Simulation summary

cubic Fe3ScO6 (iron scandium oxide) [Ia-3], gap: HSE06, wavelength: 193, period: 100, width: 30, height: 150 / Meep, on r²SCAN with the gap of HSE06 / WGP extinction ratio at λ = 193 nm 40.2 dB / optical transmittance of the wire grid at a wavelength of 193 nm 28 %
cubic TiV2O7 (titanium vanadium oxide) [Pa-3] / Meep, on r²SCAN with the gap of HSE06 / WGP extinction ratio at λ = 193 nm 16.8 dB / optical transmittance of the wire grid at a wavelength of 193 nm 27 %
monoclinic Pd5Ga2O8 (palladium gallium oxide) [C2/m] / Meep, on r²SCAN / WGP extinction ratio at λ = 193 nm 31.4 dB / optical transmittance of the wire grid at a wavelength of 193 nm 28 %